First-principles data

[rev-vdW-DF2 on r2SCAN+rVV10 geometries] single tungsten adatom on suspended monolayer PtSe2 (1T polytype) without defects (remark: not checked against measurements; at its deepest site the atom has taken the place of one Pt, which it pushed off): through-sheet diffusion barrier from the deepest site = 0.92 eV